{"formula": "NbRb2SSe2", "sg": "#12", "xc": "r2SCAN+rVV10", "volume [Å³ per atom]": 33.9}
{"formula": "CuGeHf", "sg": "#194", "xc": "r2SCAN", "volume [Å³ per atom]": 15.8}
{"formula": "KSn2I8", "sg": "C2/m", "xc": "r2SCAN+rVV10", "volume [Å³ per atom]": 47.2}
{"formula": "Pd2Sc3Zn9", "sg": "#71", "xc": "r2SCAN", "volume [Å³ per atom]": 16.1}